compound, space group, case, theory, result
Cu2Si, No. 189, -, PBEsol, mean density of states in a window of roughly ±0.4 eV centred on EF 0.263 states/eV per atom
Pd2HfSr, No. 123, "neutral Hf-on-Pd antisite (Hf(Pd)), 32-site supercell, all Δμ = 0 relative to the elemental phases", r2SCAN, E_form 3.5 eV
lithium orthoantimonate, No. 13, -, r2SCAN, electron band mass 0.60 m_0
(1 1 0)-oriented Al4Cu3Mn surface, No. 123, thickness t = 4.1 Å, SevenNet-l3i5 (machine-learned potential), E_surf 1.4 J/m²
WSeS, P-6m2, "P substituting for S, 1 in 8", rev-vdW-DF2, substitution energy E_sub 1.6 eV
NiAs-type cobalt monoantimonide, -, "Bi atom occupying a Sb lattice site (Bi(Sb)), 1 of 16 replaced", r2SCAN, lattice constant a 3.856 Å; lattice parameter c 5.169 Å; average distance from the impurity site to the 6 nearest atoms 2.630 Å; atomic volume change ΔΩ/Ω0 0.710 %
SrPdP, P-6m2, "(11-20) surface, 8.2 Å film", BLYP, calculated Eg 0.0 eV
GaK, No. 62, -, r2SCAN, lattice constant a 10.03 Å; lattice constant b 4.466 Å; lattice parameter c 6.410 Å